r²SCAN gives an O atom (bonded to 3 In and 1 Zn; to 4 In and 1 Zn without the defect; 3.03 Å from the defect) at an O vacancy holding one H (charge -1; as H on metal; the missing O was bonded to 1 In and 3 Zn; nearest metals In at 1.6 Å, In at 1.8 Å, Zn at 2.0 Å, Zn at 3.6 Å and In at 3.9 Å) in a-InGaZnO₄ cooled at a rate of 270 × 10¹² K/s (remark: not checked against measurements; a learned potential made the glass; metals trap two of the electrons, and in HSE06 such forms are almost never as stable as charge +1; includes a lasting rearrangement of the glass; without the cell's charged background, about 0.2 eV higher per unit of positive charge; with the core hole its sign may differ) an initial-state O 1s core-level shift (CLS) from the mean O binding energy in the defect-free film of 0.27 eV and a ΔE_B(O 1s, initial state) with respect to the same site in the defect-free cell of 0.07 eV.